Calculated properties

r2SCAN gives FeNiPt<sub>2</sub> (space group #47) a magnetisation μ<sub>0M</sub> of 1.06 T and a spin polarisation at the Fermi level of -59 %.

r²SCAN+rVV10 gives RbLiU2Se4 (space group Cmcm) a magnetisation μ<sub>0M</sub> of 0.31 T.

r2SCAN predicts that Mn3Cr3S8 (space group R-3m) has a magnetisation μ<sub>0M</sub> of 0.58 T and a spin polarisation at the Fermi level of 100 %.

r2SCAN predicts that FeGa<sub>4</sub>Al (space group #140) has a magnetisation μ<sub>0M</sub> of 0.21 T and a spin polarisation at the Fermi level of -34 %.